DFT results

YNiP (space group P6$_3$/mmc), (10$\bar{1}$4) surface plane, NiP-terminated, with 2 Y beneath
functional: DFT (r2SCAN)
direction-averaged surface stress (tensile positive): 0.7 N/m

monoclinic HfO2 (space group P21/c), F on O's site next to interstitial H
functional: hybrid DFT (HSE06)
metastable (-/2-) charge transition level above the VBM: 5.41 eV
metastable (-/2-) charge transition level below the CBM: 0.28 eV

FeAl$_3$ (space group P4$_2$/mnm), (101) surface plane, terminated by half a layer of Al, with Fe beneath, from the bulk band edges
functional: hybrid DFT (HSE06)
ionization potential: 4.7 eV

Ba$_3$Al$_2$SnSi (space group Imm2), (101) surface plane, Al-terminated, with Al and Ba beneath
functional: DFT (r2SCAN)
WF: 3.4 eV

tetragonal LaVO4 (space group I41/amd), Cr on V's site
functional: hybrid DFT (HSE06)
(+/0) charge transition level above the VBM: 2.49 eV
donor ionization energy (+/0): 2.10 eV
acceptor ionization energy (0/-): 3.07 eV
(0/-) charge transition level below the CBM: 1.52 eV

Fe$_2$InO$_4$ (space group P2/c), (001) surface plane, terminated by half a layer of In, with O beneath, from the bulk band edges
functional: DFT (r2SCAN)
CBM depth below vacuum: 4.7 eV

Ti$_3$O$_3$N$_2$ (space group Cmcm), (010) surface plane, terminated by 2 O, with 2 Ti beneath, from the bulk band edges
functional: DFT (r2SCAN)
CBM depth below vacuum: 4.8 eV

Sc6InS4 (space group Cmcm), (001) surface, ending in Sc over S
functional: DFT (r2SCAN)
WF: 3.1 eV

BaCu2S2 (space group I4/mmm), (103) surface, ending in Cu over S, from the bulk band edges
functional: hybrid DFT (HSE06)
CBM depth below vacuum: 3.0 eV

Ba4Nb0.25Ta1.75O9 (space group P63/m), random alloy
functional: DFT (r2SCAN)
ΔH$_f$: -3.2 eV per atom

Gd(OH)2I (space group P21/m)
functional: r2SCAN+rVV10
Gd spin moment magnitude (with SOC): 6.86 μB

Ba2Y0.75Tm0.25RuO6 (space group Fm-3m), random alloy
functional: DFT (r2SCAN)
volume per atom: 14 Å³ per atom